compound, symmetry, case, method, result
VCu2LiS4, P-42m, -, r²SCAN, volumetric mass density 3.05 g/cm3; energy relative to competing phases -5 meV/atom; cohesive energy (E_coh) 4.14 eV per atom
Li2BePCl, P4/nmm, temperature: 300, "Boltzmann equation in PET-MAD, on a structure that the potential relaxed and DFT didn't", "MLIP-BTE ⟨κ_lat⟩ at 300 K 2.54 W m-1 K-1; phonon thermal conductivity in the direction of highest conductivity at 300 K from Boltzmann transport calculations with an ML potential 3.25 W m-1 K-1; min. principal κ_L (300 K, BTE, MLIP) 1.13 W m-1 K-1; lattice thermal conductivity anisotropy ratio κ_max/κ_min at 300 K (BTE, machine-learned potential) 2.88; average isotopically pure lattice thermal conductivity at 300 K (BTE, machine-learning potential) 2.57 W m-1 K-1; average phonon broadening relative to mode frequency at 300 K from the BTE with a machine-learning force field 7.6 %"
Y2ZnSi3, P-6m2, -, GGA-PBEsol, lowest principal resistivity ρ_min at 300 K (phonon scattering only) 12.72 μΩ-cm; maximum-to-minimum directional resistivity ratio 2.28; phonon-limited electrical resistivity at 77 K from the Ziman formula 1.98 μΩ-cm; temperature coefficient of resistivity (TCR) due to electron-phonon scattering at 300 K 0.39 % per K; Drude transport lifetime τ_tr at T = 300 K 26.8 fs; plasma frequency (PBEsol) 3.42 eV
Ba2B3S6F, P-6c2, -, HSE, formation enthalpy -1.4 eV per atom
Ag4Mg, I4/m, -, r²SCAN, volumetric mass density 8.69 g/cm3; energy relative to competing phases 2 meV/atom; cohesive energy (E_coh) 2.74 eV per atom; total density of states (TDOS) at E_F 0.27 per eV per atom
KNa2BF6, I-4m2, -, r²SCAN+rVV10, lowest optical phonon frequency ω_opt(Γ) 36 cm⁻¹; highest zone-centre phonon wavenumber with the longitudinal-optical (LO) correction 1174 cm⁻¹
RbLiCd2Bi2, P-3m1, -, r²SCAN, magnetic moment 0.0 μB per atom
Bi2LaO4Cl, R-3m, -, r²SCAN, formation enthalpy -2.1 eV per atom